formula	symmetry	functional	electron effective mass mn* (density of states) [m0]	effective density of states in the conduction band at 300 K [cm^-3]	splitting between the lowest and second-lowest conduction bands [eV]	valence-band hole effective mass [m0]	hole density-of-states effective mass [m0]	effective density of states at the valence band edge at 300 K [cm^-3]
Sb₈Se₉S₃	P1̄, #2	r2SCAN+rVV10	1.1	2.9e+19	0.02	1.2	2.3	8.8e+19
C₈H₈Br₂N₂O₃	Cc, #9	r2SCAN+rVV10	12	1.1e+21	0.00	8.5	9.7	7.6e+20